| compound | symmetry | system | functional | result |
|---|---|---|---|---|
| Bi4LiS7 | #1 | - | r2SCAN+rVV10 | density 5.97 g/cm³; energy above competing phases 63 meV/atom; cohesive energy 3.29 eV/atom |
| Ba2Sc8Co3Ir5 | I4/mmm | - | r2SCAN meta-GGA | density 7.86 g/cm³; energy above competing phases 57 meV/atom; cohesive energy 5.49 eV/atom; states at Fermi level 0.36 per eV per atom |
| Al31Hf16 | #38 | no spin | r2SCAN meta-GGA | density 7.52 g/cm³; cohesive energy 5.02 eV/atom; states at Fermi level 0.441 per eV per atom |
| Cr7Mg5O16 | #35 | - | r2SCAN meta-GGA | density 4.26 g/cm³; cohesive energy 5.44 eV/atom; states at Fermi level 0.144 per eV per atom |
| CrGaMoO6 | #102 | - | r2SCAN+U | density 5.60 g/cm³; energy above competing phases 45 meV/atom |
| Ga2Se5 | #12 | - | r2SCAN+rVV10 | density 5.10 g/cm³; energy above competing phases 33 meV/atom; cohesive energy 3.26 eV/atom |
| Nb3S4Se2 | #86 | - | r2SCAN meta-GGA | density 4.85 g/cm³; energy above competing phases 181 meV/atom; cohesive energy 4.98 eV/atom; states at Fermi level 0.37 per eV per atom |
| HO4SeY3 | #166 | - | optB86b-vdW | density 5.16 g/cm³; energy above competing phases 21 meV/atom |
| BaIrSi | #129 | - | vdW-DF-cx | density 7.49 g/cm³; energy above competing phases -33 meV/atom; states at Fermi level 0.50 per eV per atom |
| Hf2N2Po | #139 | - | r2SCAN meta-GGA | density 11.10 g/cm³; energy above competing phases 92 meV/atom; cohesive energy 6.34 eV/atom; states at Fermi level 0.17 per eV per atom |
| NbRh5 | #65 | - | r2SCAN meta-GGA | density 11.79 g/cm³; energy above competing phases 12 meV/atom; cohesive energy 5.98 eV/atom; states at Fermi level 0.73 per eV per atom |
| Sc7Sb3Te6 | P-31m | - | r2SCAN+rVV10 | density 5.37 g/cm³; energy above competing phases 6 meV/atom; cohesive energy 4.63 eV/atom; states at Fermi level 0.11 per eV per atom |
| HfO6Ti2 | #141 | - | r2SCAN+rVV10 | density 5.60 g/cm³; energy above competing phases 49 meV/atom; cohesive energy 7.23 eV/atom |
| Ni11SiY | #12 | - | r2SCAN meta-GGA | density 8.25 g/cm³; energy above competing phases 42 meV/atom; cohesive energy 4.85 eV/atom; states at Fermi level 1.04 per eV per atom |
| Al2MgP4Si | #31 | - | r2SCAN+rVV10 | density 2.32 g/cm³; energy above competing phases 7 meV/atom; cohesive energy 4.17 eV/atom |
| B6Ni20Sn2V | #225 | - | r2SCAN meta-GGA | density 8.74 g/cm³; energy above competing phases -6 meV/atom; cohesive energy 5.17 eV/atom; states at Fermi level 0.58 per eV per atom |